Computed values

Within rev-vdW-DF2, the reaction CH2CHCHCO* → CHCHCHCO* + H* on Rh(211) (remark: this method missed its lab check) is found to have an activation barrier from the adsorbed reactant of 0.58 eV and an energy of the transition state relative to the gas-phase reactant of -2.59 eV.

Within optB88-vdW//rev-vdW-DF2, the bond scission of adsorbed CHNH that gives CNH* and H* on molybdenum (321) (remark: the same calculation in rev-vdW-DF2 missed its lab check) is found to have an activation barrier from the adsorbed reactant of 0.59 eV.

CNC(CH3)NC* → CH3CNC* + CN* on Ru(0001) was studied in RPBE//rev-vdW-DF2, where its activation barrier from the adsorbed reactant equals 1.89 eV.

Within r2SCAN+rVV10//rev-vdW-DF2, the reaction Ir(CH2CHCH)* → Ir* + CH2CHCH* on Al/Ir-terminated IrAl(110) (remark: the same calculation in rev-vdW-DF2 missed its lab check) is found to have an activation barrier from the adsorbed reactant of 1.31 eV.